Calculated properties

compound	space group	theory	result
K3LiGe4(101)	Pnma	r2SCAN meta-GGA	surface energy 0.3 J/m²
Li6MgI8	Fm-3m	r2SCAN meta-GGA	density 4.12 g/cm³; energy above competing phases 18 meV/atom; cohesive energy 2.76 eV/atom
LiCaGe3	P-3m1	DFT (PBEsol)	volume 21 Å³ per atom
Li3Sc5W12Si16	P1	DFT (PBEsol)	bulk modulus 180 GPa